DFT results

At the MS-B86bl level, the (010) surface of Pd2PtGe2 (No. 36) (20.4 Å film) shows a work function Φ of 4.4 eV.

At the PBEsol level, a (010)-oriented film of Au3In5Sn (about 14 Å thick ({110} on the underlying cubic axes), with Sb for the outermost In) shows a work function Φ of 4.3 eV.

At the WC level, the (001) surface of Rh4InSn6 (No. 121) (14.5 Å film) shows a work function Φ of 4.4 eV.

According to vdW-DF-cx, the (001) surface of Mn2Fe (No. 15) (9.8 Å film) has a work function Φ of 4.9 eV.